DFT results

When Pnma GdAlO<sub>3</sub>(100) on Pnma Sr<sub>3</sub>SiO(100) is calculated with r2SCAN+rVV10, the interfacial work of separation is 1.10 J/m², the smallest cross-interface atomic separation is 2.37 Å and the interface dipole is 0.55 eV.
We ran r2SCAN+rVV10 on Pnma GeS(001) on Fd-3m MgSc<sub>2</sub>S<sub>4</sub>(110) and found that its interfacial work of separation is 0.51 J/m², its smallest cross-interface atomic separation is 2.24 Å and its interface dipole is 0.27 eV.
When the Si<sub>0.90625</sub>Ge<sub>0.03125</sub>Sn<sub>0.0625</sub>–SiGe (Ge fraction 0.71875) heterointerface, (001) orientation, at the in-plane lattice constant of Si is calculated with HSE06 + SOC, the conduction-band offset (Si<sub>0.28125</sub>Ge<sub>0.71875</sub> minus Si<sub>0.90625</sub>Ge<sub>0.03125</sub>Sn<sub>0.0625</sub>) is 0.275 eV, the valence-band offset (Si<sub>0.90625</sub>Ge<sub>0.03125</sub>Sn<sub>0.0625</sub> minus Si<sub>0.28125</sub>Ge<sub>0.71875</sub>) is -0.474 eV, the calculated bandgap of Si<sub>0.90625</sub>Ge<sub>0.03125</sub>Sn<sub>0.0625</sub> is 0.829 eV and the calculated bandgap of Si<sub>0.28125</sub>Ge<sub>0.71875</sub> is 0.630 eV.
We ran r2SCAN with HSE06 band edges on the V<sub>2</sub>AlC/AlGaN<sub>2</sub>(10-10) contact (remark: this method failed its lab check) and found that its Schottky barrier height for electrons is 1.72 eV and its Schottky barrier height for holes is 2.46 eV.
When HfSSe/Sb<sub>2</sub>Te<sub>3</sub> bilayer is calculated with r2SCAN+rVV10 with HSE06 band edges (remark: this method failed a lab check: barrier for holes), the valence-band offset (Sb<sub>2</sub>Te<sub>3</sub> minus HfSSe) is 0.916 eV.
We ran r2SCAN+rVV10 with HSE06 band edges on the P6<sub>3</sub>/mmc Ti(0001)/Cc Ga<sub>2</sub>Se<sub>3</sub>(010) interface (remark: this method failed a lab check: a barrier's change between two metals on one substrate) and found that its Schottky barrier height for electrons is 0.98 eV and its Schottky barrier height for holes is 1.08 eV.
We ran r²SCAN on a film of largely disordered NbPb on a-ZrO<sub>2</sub>, interfacial oxygen 4.5 nm⁻² (remark: a learned potential made the glass; this method failed its lab check) and found that its effective metal work function is 3.979 eV.
We ran r2SCAN+rVV10 with HSE06 band edges on Pnnm CuSe2(010) on I-42m Cu2HgGeS4(110) (remark: this method failed a lab check: a barrier's change between two metals on one substrate) and found that its Schottky barrier height for electrons is 0.23 eV and its Schottky barrier height for holes is 0.85 eV.
We ran r2SCAN+rVV10 with HSE06 band edges on CuZn(110) on a BaO-terminated cubic perovskite-type BaSnO<sub>3</sub>(001) substrate and found that its Schottky barrier height for electrons is -0.17 eV.
We ran dielectric-dependent PBE0 on the a-Al<sub>2</sub>Ti<sub>2</sub>O<sub>7</sub>/1L-WS<sub>2</sub> heterojunction (remark: a learned potential made the glass; this method failed its lab check) and found that its calculated forbidden gap width of the dielectric is 5.570 eV.
When the Fm-3m Co(110)/Pnma SrV<sub>2</sub>O<sub>6</sub>(001) interface is calculated with r2SCAN+rVV10 with HSE06 band edges (remark: this method failed a lab check: a barrier's change between two metals on one substrate), the Schottky barrier height for electrons is 0.61 eV and the Schottky barrier height for holes is 3.60 eV.
When Pnma LaLuO3(100) on Fm-3m Ag(110) is calculated with r2SCAN+rVV10 (remark: an idealized interface; this method failed its lab check), the inverse interfacial capacitance density at fixed ionic positions is 1.6 m²/F and the added EOT (electronic response only) is 0.5 Å.
We ran r²SCAN on a film of crystalline Ta<sub>3</sub>Ti on a-Al<sub>2</sub>O<sub>3</sub>, interfacial oxygen 4.5 nm⁻² (remark: a learned potential made the glass) and found that its vacuum work function of the electrode cleaved from the insulator is 4.538 eV and its work of adhesion W<sub>ad</sub> for rigid separation is 2.321 J/m².
We ran r2SCAN+rVV10 with HSE06 band edges on the P2<sub>1</sub>3 CoSi(100)/Fm-3m GeTe(100) interface (remark: this method failed a lab check: a barrier's change between two metals on one substrate) and found that its Schottky barrier height for electrons is 0.39 eV and its Schottky barrier height for holes is -0.11 eV.
When WS<sub>2</sub>/Mo<sub>0.25</sub>W<sub>0.75</sub>Te<sub>2</sub> bilayer is calculated with r2SCAN+rVV10 with HSE06 band edges (remark: this method failed a lab check: barrier for holes), the valence-band offset (Mo<sub>0.25</sub>W<sub>0.75</sub>Te<sub>2</sub> minus WS<sub>2</sub>) is 0.995 eV.
We ran r2SCAN+rVV10 with HSE06 band edges on Pnma NiSi(001) on I-43d Bi4Ge3O12(100) (remark: this method failed a lab check: a barrier's change between two metals on one substrate) and found that its Schottky barrier height for holes is 2.95 eV.